1. nickel monosilicide in Pnma, solute Ca atoms, chemical potentials bounded by the elemental phases or spontaneous vacancy formation, competing compounds not considered: r2SCAN meta-GGA (remark: this method missed its lab check; this route is in doubt) equilibrium activation energy Q for diffusion via Si vacancies in the Ni-rich limit, measured from its lowest-energy site 1.47 eV, equilibrium E_a for Si-vacancy-assisted diffusion from the ground-state site, Si-rich 2.41 eV